First-principles data

* hydroxylated m-ZrO₂(1̄11) surface (4.5 bridging OH/nm²), H2 adsorbed on a full inhibitor layer of acetic acid (bound by AcOH + OH* → C2H3O2* + H2O; 4.5 per nm²), in-plane cell area 1.33 nm²: transition-state theory on r2SCAN+rVV10 (remark: this method missed its lab check on layers' densities and losses) kB T² d ln k_des/dT for molecular desorption at 250 °C 0.12 eV, lg(A/s⁻¹) for desorption of the undissociated molecule, T = 250 °C 13.9, base-10 logarithm of the rate constant for desorption of the intact molecule in s⁻¹ at 150 °C 12.5, base-10 logarithm of the rate constant for desorption of the intact molecule in s⁻¹ at 250 °C 12.8, base-10 logarithm of the rate constant for desorption of the intact molecule in s⁻¹ at 350 °C 12.9, base-10 logarithm of the rate constant for desorption of the intact molecule in s⁻¹ at 450 °C 13.1
* a-SiO₂ (4.1 OH/nm²), (benzene)(1,3-cyclohexadiene)ruthenium adsorbed on a full inhibitor layer of acetic acid (bound by AcOH + OH* → C2H3O2* + H2O; 3.4 per nm²), in-plane cell area 1.45 nm²: transition-state theory on r2SCAN+rVV10 (remark: not checked against measurements; one patch of a glass that a learned potential made; the slab has a lower form; with estimated vibrations) kB T² d ln k_des/dT for molecular desorption at 250 °C 0.63 eV, lg(A/s⁻¹) for desorption of the undissociated molecule, T = 250 °C 17.9, base-10 logarithm of the rate constant for desorption of the intact molecule in s⁻¹ at 150 °C 10.4, base-10 logarithm of the rate constant for desorption of the intact molecule in s⁻¹ at 250 °C 11.8, base-10 logarithm of the rate constant for desorption of the intact molecule in s⁻¹ at 350 °C 12.8
* Ru (0001), bare, HfI4 adsorbed on a full inhibitor layer of trimethoxy(propyl)silane (bound by Si(nPr)(OMe)3 → SiC6H15O3* + ½ H2; 1.9 per nm²), less one molecule per cell,, in-plane cell area 1.57 nm²: transition-state theory on optB88-vdW//r2SCAN+rVV10 (remark: not checked against measurements; with estimated vibrations) kB T² d ln k_des/dT for molecular desorption at 250 °C 4.39 eV, base-10 logarithm of the rate constant for desorption of the intact molecule in s⁻¹ at 150 °C -33.8, base-10 logarithm of the rate constant for desorption of the intact molecule in s⁻¹ at 250 °C -23.8, base-10 logarithm of the rate constant for desorption of the intact molecule in s⁻¹ at 350 °C -17.0
* amorphous Si₃N₄, surface groups: 4.3 NH₂/nm² + 4.3 NH/nm², bis(cyclopentadienyl)dimethylhafnium adsorbed on a full inhibitor layer of acetylacetone (enol) (bound by Hacac + NH2* → C5H7O2* + NH3; 3.4 per nm²), in-plane cell area 1.16 nm²: transition-state theory on ωB97M-V//r2SCAN+rVV10 (remark: not checked against measurements; one patch of a glass that a learned potential made; the slab has a lower form; with estimated vibrations) kB T² d ln k_des/dT for molecular desorption at 250 °C 0.74 eV, base-10 logarithm of the rate constant for desorption of the intact molecule in s⁻¹ at 150 °C 8.9, base-10 logarithm of the rate constant for desorption of the intact molecule in s⁻¹ at 250 °C 10.7, base-10 logarithm of the rate constant for desorption of the intact molecule in s⁻¹ at 350 °C 11.8
* a-TiO₂ (4.1 OH/nm²), tricarbonyl(trimethylenemethane)ruthenium adsorbed on a full inhibitor layer of butylphosphonic acid (bound by BuPO3H2 + OH* → PC4H10O3* + H2O; 3.4 per nm²), in-plane cell area 1.46 nm²: transition-state theory on HSE06-D3(BJ)//r2SCAN+rVV10 (remark: not checked against measurements; one patch of a glass that a learned potential made; with estimated vibrations) kB T² d ln k_des/dT for molecular desorption at 250 °C 0.64 eV, base-10 logarithm of the rate constant for desorption of the intact molecule in s⁻¹ at 150 °C 9.9, base-10 logarithm of the rate constant for desorption of the intact molecule in s⁻¹ at 250 °C 11.4, base-10 logarithm of the rate constant for desorption of the intact molecule in s⁻¹ at 350 °C 12.3
* amorphous WO₃ with 4.1 × 10¹⁴ OH/cm² (model of W native oxide), HfCl4 adsorbed on a full inhibitor layer of acetic acid (bound by AcOH + OH* → C2H3O2* + H2O; 3.4 per nm²), in-plane cell area 1.46 nm²: transition-state theory on ωB97M-V//r2SCAN+rVV10 (remark: not checked against measurements; one patch of a glass that a learned potential made; with estimated vibrations) kB T² d ln k_des/dT for molecular desorption at 250 °C 1.51 eV, base-10 logarithm of the rate constant for desorption of the intact molecule in s⁻¹ at 150 °C 0.3, base-10 logarithm of the rate constant for desorption of the intact molecule in s⁻¹ at 250 °C 3.7, base-10 logarithm of the rate constant for desorption of the intact molecule in s⁻¹ at 350 °C 6.1
* a-HfO₂ (6.7 OH/nm²), bis(ethylcyclopentadienyl)ruthenium adsorbed on a full inhibitor layer of butylphosphonic acid (bound by BuPO3H2 + OH* → PC4H10O3* + H2O; 3.3 per nm²), less one molecule per cell,, in-plane cell area 1.19 nm²: transition-state theory on HSE06-D3(BJ)//r2SCAN+rVV10 (remark: not checked against measurements; one patch of a glass that a learned potential made; with estimated vibrations) kB T² d ln k_des/dT for molecular desorption at 250 °C 1.36 eV, base-10 logarithm of the rate constant for desorption of the intact molecule in s⁻¹ at 150 °C 2.0, base-10 logarithm of the rate constant for desorption of the intact molecule in s⁻¹ at 250 °C 5.2, base-10 logarithm of the rate constant for desorption of the intact molecule in s⁻¹ at 350 °C 7.2
* amorphous Al2O3 with 7.2 OH per nm², tricarbonyl(cycloheptatriene)molybdenum adsorbed on a full inhibitor layer of acetic acid (bound by AcOH + OH* → C2H3O2* + H2O; 5.4 per nm²), less one molecule per cell,, 1.11 nm² cell: transition-state theory on rev-vdW-DF2//r2SCAN+rVV10 (remark: not checked against measurements; one patch of a glass that a learned potential made; the reference layer relaxed to a lower form; the slab has a lower form; with estimated vibrations) kB T² d ln k_des/dT for molecular desorption at 250 °C 0.62 eV, base-10 logarithm of the rate constant for desorption of the intact molecule in s⁻¹ at 150 °C 10.5, base-10 logarithm of the rate constant for desorption of the intact molecule in s⁻¹ at 250 °C 12.0, base-10 logarithm of the rate constant for desorption of the intact molecule in s⁻¹ at 350 °C 12.9
* bare Mo(110), bis(ethylbenzene)molybdenum adsorbed on a full inhibitor layer of ethanol (bound by EtOH → C2H5O* + ½ H2; 5.9 per nm²), less one molecule per cell,, 1.54 nm² cell: transition-state theory on r2SCAN+rVV10 (remark: not checked against measurements; the reference layer relaxed to a lower form; with estimated vibrations) kB T² d ln k_des/dT for molecular desorption at 250 °C 0.68 eV, lg(A/s⁻¹) for desorption of the undissociated molecule, T = 250 °C 18.4, base-10 logarithm of the rate constant for desorption of the intact molecule in s⁻¹ at 150 °C 10.3, base-10 logarithm of the rate constant for desorption of the intact molecule in s⁻¹ at 250 °C 11.8, base-10 logarithm of the rate constant for desorption of the intact molecule in s⁻¹ at 350 °C 12.9
* TiN(111) surface with a full O monolayer at bulk-continuation N sites, one in three O present as O-H, (cyclopentadienyl)trimethoxohafnium adsorbed, in-plane cell area 0.93 nm²: transition-state theory on rev-vdW-DF2//r2SCAN+rVV10 (remark: not checked against measurements; crowded by its periodic images) kB T² d ln k_des/dT for molecular desorption at 250 °C 1.35 eV, base-10 logarithm of the rate constant for desorption of the intact molecule in s⁻¹ at 150 °C 6.0, base-10 logarithm of the rate constant for desorption of the intact molecule in s⁻¹ at 250 °C 9.1, base-10 logarithm of the rate constant for desorption of the intact molecule in s⁻¹ at 350 °C 11.1, base-10 logarithm of the rate constant for desorption of the intact molecule in s⁻¹ at 450 °C 12.6
* Cu (111), bare, tetrakis(dimethylamido)hafnium adsorbed on a full inhibitor layer of 1,2,4-triazole (bound by triazole → C2H2N3* + ½ H2; 5.4 per nm²), less one molecule per cell,, in-plane cell area 1.48 nm²: transition-state theory on r2SCAN+rVV10 (remark: not checked against measurements; a better pose may have been missed; the inhibitors move aside, over an unknown barrier; with estimated vibrations) kB T² d ln k_des/dT for molecular desorption at 250 °C 1.47 eV, lg(A/s⁻¹) for desorption of the undissociated molecule, T = 250 °C 22.3, base-10 logarithm of the rate constant for desorption of the intact molecule in s⁻¹ at 150 °C 4.8, base-10 logarithm of the rate constant for desorption of the intact molecule in s⁻¹ at 250 °C 8.2, base-10 logarithm of the rate constant for desorption of the intact molecule in s⁻¹ at 350 °C 10.4
* bare W(110), MoCl5 adsorbed on a full inhibitor layer of 1-hexyne (bound by BuCCH → C6H9* + ½ H2; 5.4 per nm²), less one molecule per cell,, 1.48 nm² cell: transition-state theory on optB88-vdW//r2SCAN+rVV10 (remark: not checked against measurements; the adsorbed precursor is ionized, so this holds only at about one per cell; with estimated vibrations) kB T² d ln k_des/dT for molecular desorption at 400 °C 1.16 eV, base-10 logarithm of the rate constant for desorption of the intact molecule in s⁻¹ at 250 °C 5.6, base-10 logarithm of the rate constant for desorption of the intact molecule in s⁻¹ at 400 °C 8.2, base-10 logarithm of the rate constant for desorption of the intact molecule in s⁻¹ at 550 °C 9.7